DFT results

* non-crystalline InGaZnO4 formed by cooling at 3 kelvin per picosecond, In atom (bonded to 4 O; 3.42 Å from the defect) at interstitial H (charge -1; as H on metal; nearest metals Ga at 1.6 Å, Zn at 2.0 Å, Ga at 2.7 Å, Ga at 2.8 Å and Zn at 3.0 Å): DFT-r2SCAN (remark: such values missed their lab check, which had only other elements; a learned potential made the glass; usually not the lowest form at this charge) quadrupole coupling constant C_Q of ¹¹⁵In -262 MHz, asymmetry parameter η of the electric field gradient tensor 0.84